Task: estimate the ωB97M-V//ωB97X-D3(BJ) result for gaseous OsF4 (name: osmium tetrafluoride) (remark: a ground state's spin is unsure).
Answer: Os 5d share of the orbital emptied by vertical ionization 56 %, F 2p share of the orbital emptied by vertical ionization 42 % and root-mean-square radius of the orbital emptied by vertical ionization 1.4 Å